Calculated properties

crystal & case & theory & remark & isotropic ⁷³Ge hyperfine coupling a [MHz] & axial ⁷³Ge hyperfine coupling b (A∥ = a + 2b) [MHz] \\
\hline
quartz-type GeO$_{2}$ & (F$_\text{O}$–F$_\text{O}$) defect complex, charge -1, spin 1/2, about C1 symmetry, nucleus: Ge with 2 O at 1.82 Å, 1 F at 1.83 Å and 1 Ge at 2.67 Å, with the most spin & DD-PBE0 on HSE06 geometries & this charge is never the stable one; the isotropic part lacks core polarization & -698 & -10.2 \\
Ge-I & Au$_\text{Ge}$ center, at the measured lattice, charge 0, spin 1/2, about Cs symmetry, nucleus: Ge with 4 Ge at 2.45 to 2.49 Å, 4.55 Å from the atom with the most spin, mean of 2 alike & PBEsol on HSE06 geometries & sensitive to the k-mesh; rough, as it's sensitive to the k-mesh; the isotropic part lacks core polarization & -3.87 & -0.90 \\
alpha-Al$_{2}$O$_{3}$ & (V$_\text{Al}$–Ge$_\text{Al}$) defect complex, charge -1, spin 1/2, about C1 symmetry, nucleus: Ge with 6 O at 1.84 to 1.95 Å, part of the defect, 7.94 Å from the atom with the most spin & r2SCAN on HSE06 geometries & the isotropic part lacks core polarization & 0.19 & -0.01 \\